First-principles data

## ZnCd2Al2S6 (zinc cadmium aluminum sulfide) (space group P1), constrained to the ZnCd2Al2Se6 lattice
HSE06 hybrid DFT results
calculated electronic band gap: 2.75 eV

## YScAg2S4 (yttrium scandium silver sulfide) (space group Cmm2)
GGA-PBEsol results
CBM effective mass: 1.16 m0